Calculated properties

compound & space group & case & theory & remark & result & measured \\
\hline
MnFe$_{3}$ intermetallic & P-6m2, no. 187 & - & LDA & - & average volume per atom 10 Å^3/atom & - \\
wurtzite gallium phosphide & P6$_{3}$mc, no. 186 & (0001) in-plane biaxial strain of +1.5% & r2SCAN+D3(BJ)-ATM & - & ε(0) 11 & unstrained GaP (zinc blende, F-43m): static permittivity 11.11 (300 K) \\
ordered Ga$_{0.6}$Al$_{0.4}$P$_{0.2}$As$_{0.8}$ & R3m, no. 160 & ε = +2% along [0001], all other strain components zero & MACE-MPA-0+D3(BJ) (machine-learned potential) & - & strain energy 4.084 meV per atom; stress along the uniaxial loading direction (positive for tension) 2.885 GPa & - \\
CoRu$_{2}$Ni intermetallic & P-6m2, no. 187 & - & PBE & - & total magnetic moment per atom 0.2 μB per atom & - \\
Al2LuYO6 & I-42m, #121 & - & PBEsol & without LO-TO splitting & ω$_{max}$(Γ) 792 cm^-1 & - \\
Ir$_{2}$Cu intermetallic & I4/mcm, no. 140 & (001) in-plane biaxial strain of -1% & PBEsol & - & average DOS within approximately ±0.2 eV of the Fermi level 1.499 states/eV per atom; strain energy 3.092 meV per atom; half-trace of the in-plane stress tensor (compression negative) -3.275 GPa & - \\
PtAuNi2Si4 & Pm & - & LDA & doubtful: it includes the strain energy of another functional's geometry & formation enthalpy -0.4 eV per atom & - \\
simple cubic bismuth & Pm-3m, no. 221 & - & PW91 & doubtful: it includes the strain energy of another functional's geometry & E − E(Cmce) -33.84 meV per atom & - \\